Compound  Space group  System  Method  Energy measured from that of the R3m ordering with an unlike-pair fraction of 43% [meV/atom]
Ga3Al4P7  R3m, No. 160  R3m chemical order, 29% hetero-pairs  MACE-MPA-0 (machine-learned potential)  -1.393